Calculated properties

Compound & Symmetry & Case & Theory & Remark & Result & lab value \\
\hline
NdMgAlGeTe$_2$ & #166 & - & r²SCAN & - & shear modulus G 18 GPa; modulus of elasticity 45 GPa & - \\
Ba$_3$FeMo$_2$O$_{12}$ & #15 & - & r2SCAN+U & - & highest magnetic moment on any atom 1.43 Bohr magnetons; μ_0M_s 0.00 T; energy of the lowest non-ferromagnetic order relative to the ferromagnetic state -1 meV per magnetic atom & - \\
Sc$_2$Fe$_2$RuAl(101) surface & #63 & - & r²SCAN & - & WF 3.70 eV & - \\
Zr$_{36}$Cd$_{15}$In$_3$N$_{19}$ & #156 & neutral missing N atom, nitrogen-rich environment & r²SCAN & - & E$_{form}$ 0.53 eV & - \\
C6 Cl6 Na1 Sc7 Ta2(001) slab & C2/m, No. 12 & - & r²SCAN & - & E$_{surf}$ 0.28 J m⁻² & - \\
Zr$_7$C$_3$Te$_6$ & #162 & - & OFR2 & - & magnetic moment per atom 0.00 μ_B/atom & - \\
Rh$_5$AgSn$_2$ & #123 & - & r²SCAN & - & magnetic moment per atom 0.00 μ_B/atom & - \\
Zn$_3$(BO$_3$)$_2$ & #161 & start: HSE06 & GW (G0W0 from HSE06) & - & calculated energy gap 6.08 eV & - \\
BiGaO$_4$ & #65 & - & r²SCAN & - & shear modulus G 82 GPa; modulus of elasticity 215 GPa & - \\
Ru$_4$GaAl$_4$Ge & #99 & - & r²SCAN & - & ΔE$_f$ -0.62 eV/atom & - \\
LaNiGa$_2$ & #63 & - & r²SCAN & - & shear modulus G 34 GPa; modulus of elasticity 91 GPa & - \\
Cu$_{15}$PdGa$_{16}$Se$_{16}$S$_{15}$I & #1 & - & r2SCANh & - & cell volume per atom 20.5 Å³/atom & - \\
CeSmN$_2$ & #166 & - & PBEsol & - & compression modulus 165 GPa & - \\
Ag$_2$CdSiSe$_3$S & #8 & - & r2SCAN+rVV10 & - & ΔE$_f$ -0.44 eV/atom & - \\
CrTi$_{23}$O$_{48}$ & #1 & - & r2SCAN+U & - & decomposition energy ΔE$_d$ (compound minus competing phases) 15 meV/atom & - \\
YHfOs$_4$(10-10) surface & #186 & - & r²SCAN & - & WF 3.58 eV & - \\
GaTaTe & #129 & - & r²SCAN & - & compression modulus 47 GPa & - \\
Ni$_{16}$Ge$_{14}$BAs(001) surface & #6 & slab: large & r²SCAN & - & r2SCAN E$_{ad}$(H$_2$O) -0.55 eV; r2SCAN E$_{ad}$(NH$_3$) -0.95 eV; E$_{ads}$(H$_2$O) − E$_{ads}$(NH$_3$) (r2SCAN) 0.40 eV & - \\
SnP$_2$N$_4$ & #35 & - & r2SCAN+rVV10 & - & cell volume per atom 13.5 Å³/atom & - \\
Hf$_2$TiOs$_2$Au$_2$(001) surface & #139 & - & r²SCAN & - & r2SCAN molecular adsorption energy of H$_2$O -0.20 eV & - \\
chalcopyrite MgSnAs$_2$(110) surface & - & - & RPBE & relaxed again to a volume 11% larger than its try's & E$_{ads}$(O) from RPBE 0.17 eV; energy of adsorption of CO (GGA-RPBE) -0.26 eV; energy of adsorption of O minus that of CO using the Hammer–Hansen–Nørskov revised PBE (RPBE) functional 0.43 eV & - \\
Li$_2$Pd$_4$GeSi(112) surface & #123 & - & r²SCAN & - & r2SCAN molecular adsorption energy of CO$_2$ -0.53 eV & - \\
BaCeGd11Cu3O24 & P1 & - & HSE06 & - & ΔE$_f$ -2.87 eV/atom & - \\
Bi$_8$Se & #11 & - & r2SCAN+rVV10 & - & cell volume per atom 34.5 Å³/atom & - \\
Na3SrTaO5 & P-1 & - & r²SCAN & - & cell volume per atom 13.4 Å³/atom & - \\
LiInSe2 & I41/amd & - & r2SCAN+rVV10 & - & crystal density 5.37 g/cm^3; decomposition energy ΔE$_d$ (compound minus competing phases) 76 meV/atom; cohesive energy per atom 3.37 eV/atom & LiInSe2 (orthorhombic, Pna21): density 4.47 g/cm³ \\
Cs$_2$K$_2$ZnIn$_2$As$_4$ & #49 & - & r²SCAN & - & cell volume per atom 33.0 Å³/atom & - \\
GdSc$_{30}$NbTe$_{16}$S$_{32}$ & #1 & - & r2SCAN+rVV10 & - & cell volume per atom 24.9 Å³/atom & - \\
SrCr$_3$O$_4$ & #223 & - & r²SCAN & - & shear modulus G 88 GPa; modulus of elasticity 222 GPa & - \\
GaTi$_4$Se$_4$S$_4$ & #216 & - & r²SCAN & - & highest magnetic moment on any atom 0.52 Bohr magnetons; μ_0M_s 0.00 T; energy of the lowest non-ferromagnetic order relative to the ferromagnetic state -8 meV per magnetic atom & - \\
GaCr$_8$Te$_{16}$ & #115 & - & r2SCAN+rVV10 & - & crystal density 6.26 g/cm^3; decomposition energy ΔE$_d$ (compound minus competing phases) 26 meV/atom; cohesive energy per atom 3.30 eV/atom; total density of states (TDOS) at E$_F$ 0.33 per eV per atom & - \\
NaLiTa$_7$C$_6$N$_2$ & #156 & - & r²SCAN & - & ΔE$_f$ -0.75 eV/atom & - \\